First-principles data

crystal, symmetry, functional, energy of formation [eV per atom]
Cs4Ta7Se14, P63/m, r²SCAN, -1.1
TaNi5Te2, I4/mmm, r²SCAN+D4, -0.3